Computed values

We ran DFT (PBEsol) on Cd1 Co2 Cu1 Fe2 Ga1 Ni1 (space group Pmm2, no. 25) ((1,1) superlattice) and found that its magnetization M is 1.02 μB/atom.

When Co2 Fe1 Zn1 (space group Fm3̄m, no. 225) is calculated with WC, the magnetization M is 1.18 μB/atom.

When Ta2MoFe (space group P4/mmm) is calculated with TM, the magnetization M is 0.13 μB/atom.

When Fe1 Ge1 Mn2 (space group F4̄3m, no. 216) is calculated with DFT (PBEsol) (remark: doubtful), the magnetization M is 0.51 μB/atom.

We ran DFT (PBEsol) on Ag2 Al1 Cl6 Fe1 I2 (space group P1, no. 1) ((1,1) superlattice) and found that its magnetization M is 0.42 μB/atom.

We ran DFT (PBEsol) on Ga4 Nd1 Sb2 Y1 (space group P4/mmm, no. 123) ((1,1) superlattice) and found that its magnetization M is 0.42 μB/atom.

When FePd2Ag (space group P4/mmm) is calculated with DFT (PBEsol), the magnetization M is 0.88 μB/atom.

When CuCrTe2 (space group R-3m) is calculated with hybrid DFT (HSE06), the magnetization M is 0.75 μB/atom.

We ran DFT (PBEsol) on Fe3 Hf2 Mn1 Zr2 (space group P4mm, no. 99) ((2,2) superlattice) and found that its magnetization M is 0.02 μB/atom.

When Fe1 Ni5 (space group Cmmm, no. 65) is calculated with DFT (r2SCAN), the magnetization M is 1.09 μB/atom.

When Cu1 Eu1 F1 Se1 (space group P4/nmm, no. 129) is calculated with hybrid DFT (HSE06), the magnetization M is 1.75 μB/atom.

When Co1 Fe1 Si1 (space group Pnma, no. 62) is calculated with rVV10, the magnetization M is 0.73 μB/atom.